1. In2Se in P-3m1, (10-10) surface, 10.5 Å film: rMS-RPBEl vacuum work function 3.55 eV
2. BaTiAs2O8 in #12, point defect Si_As, 1 out of 8: r2SCAN total spin magnetic moment of the cell 1 μ_B, maximum local spin moment 0.589 μ_B
3. WTiV2O8 (tungsten titanium vanadium oxide) in #65, point defect Fe_V, 1 out of 4: optB86b-vdW mean density of states in a window of roughly ±0.4 eV centred on EF 0.545 states/eV per atom, near-EF spin polarization 29.59 %, total spin magnetic moment of the cell 9.613 μ_B, maximum local spin moment 3.620 μ_B
4. Pb4O2SBr2 in C2/m: mBEEF electron band mass 0.32 m_0
5. intermetallic TaPt8 (001) in #139, 5.9 Å thick layer: PBEsol surface formation energy 2.53 J/m²
6. intermetallic VRh2Pt in #40, point defect Va_Rh (q = 0) (next to 2 Pt, 6 Rh and 4 V), 32-site supercell, all Δμ = 0 relative to the elemental phases: PET-OMat-S (machine-learned potential) energy of formation 2.13 eV
7. NdNi2Ge2 in I4/mmm: PBEsol volume 16.2 Å3/atom
8. ZrTiPt2Pd4 in P4/mmm: PBEsol formation energy referenced to the P4/mmm phases of ZrPtPd2 and TiPtPd2 5.482 meV per atom
9. selenium dioxide (SeO2) in #19, point defect In_Se, 1 out of 8: r2SCAN+D3(BJ) calculated largest eigenvalue gap in the neighborhood of the Fermi level 2.769 eV, calculated energy gap between occupied and unoccupied states 0.313 eV
10. intermetallic Hf9TiIn2 in #123, point defect Ta_Hf (site 2 of 4), 1 out of 18: PBEsol mean density of states in a window of roughly ±0.4 eV centred on EF 1.065 states/eV per atom
11. Ba2Ti6O13 (barium titanium oxide) in #12, point defect Lu_Ti (site 3 of 3), 1 out of 12: r2SCAN+SOC (remark: doubtful: it includes the strain energy of another functional's geometry) ΔE_sub -0.96 eV
12. intermetallic La2Zn5Sn in #11, point defect Y_La (15-fold site), 1 out of 8: r2SCAN+rVV10 mean density of states in a window of roughly ±0.4 eV centred on EF 0.419 states/eV per atom
13. Sr2AgCuAs2 (strontium silver copper arsenide) in #187, point defect Vac_As (q = 0) (next to 3 Cu), 24-site supercell: HSE06 calculated energy gap between occupied and unoccupied states 0.000 eV
14. Al2GaP2As in Imm2, (010) surface, 3.9 Å film: r2SCAN VBM depth below vacuum 5.90 eV
15. Si3C in #146, point defect B_C (site 3 of 3), 1 out of 12: TASK calculated largest eigenvalue gap in the neighborhood of the Fermi level 0.770 eV, calculated energy gap between occupied and unoccupied states 0.000 eV
16. intermetallic Zr2In (10-10) in #194, 8.7 Å thick layer: PBEsol mean density of states in a window of roughly ±0.2 eV centred on EF 1.454 states/eV per atom
17. PdPbF6 in R-3m: HSE06 calculated minimum direct energy gap 3.948 eV
18. tantalum carbosulfide (Ta2CS2), vanadium incorporated on the tantalum sublattice in a sheet, 1 out of 14: HSE06 ΔE_sub 0.67 eV
19. intermetallic Ir3Co4 (001) in #2, 11.6 Å thick layer: PBEsol net spin moment 0.78 μ_B/atom
20. intermetallic Ni2AuCu8 in #12: PBEsol mean density of states in a window of roughly ±0.4 eV centred on EF 0.519 states/eV per atom, G_VRH 58.72 GPa, polycrystalline Young's modulus (Hill) 158.9 GPa, isotropic Poisson ratio (VRH) 0.353, longitudinal sound speed in the polycrystalline material 4.924 km/s, isotropic aggregate VS 2.349 km/s
21. BeZnTeS in #8: BEEF-vdW formation energy -0.59 eV atom⁻¹
22. intermetallic FeCo4Ni8 in #12: r2SCAN net spin moment 1.21 μ_B/atom
23. PtPd5 in P-6m2: PET-OMAD-S (machine-learned potential) formation energy 0.02 eV atom⁻¹
24. intermetallic TiNb2Ru4Al in #166: optB88-vdW mean density of states in a window of roughly ±0.4 eV centred on EF 0.603 states/eV per atom